DFT results

bare Ru(0001), reaction MoCl5 → MoCl4* + Cl* at a full inhibitor layer of aniline (bound by aniline → C6H6N* + ½ H2; 1.9 per nm²), 1.57 nm² cell, gas at 10 Pa | transition-state theory on r2SCAN+rVV10 (remark: not checked against measurements; an unconfirmed saddle; the inhibitors move aside, over an unknown barrier; with estimated vibrations) | base-10 logarithm of the reactive sticking coefficient, 400 °C 0.0
Mo (space group Im-3m), interstitial Mo, Mo-Mo dumbbell on Mo's site, oriented about ⟨22-1⟩ | RPBE (remark: not checked against measurements) | defect formation energy 7.22 eV
the reaction Ta(NH3)Br* → Ta(NH3)* + Br* on N-terminated ε-TaN(10-11) | rev-vdW-DF2 (remark: this method missed its lab check) | activation energy from the adsorbed reactant 0.28 eV
c-elemental silicon, fluorine–vacancy defect pair (F<sub>i</sub>–V<sub>Si</sub>), charge -1, spin 1, about C3v symmetry, nucleus: Si with 4 Si at 2.36 to 2.37 Å, 3.91 Å from the atom with the most spin, mean of 6 alike | PBEsol on HSE06 geometries (remark: the isotropic part lacks core polarization) | Fermi-contact hyperfine coupling a for silicon-29 -9.05 MHz | anisotropic HF interaction constant b for ²⁹Si (defined by A∥ = a + 2b) -1.26 MHz